Calculated properties

At the DFT (r2SCAN) level, neutral zirconium on the sulfur site in Zr5S2 in P-1, no. 2 (28-site supercell) shows a density of electronic states g(E) within roughly 0.4 eV on either side of the Fermi level of 0.711 states/eV per atom.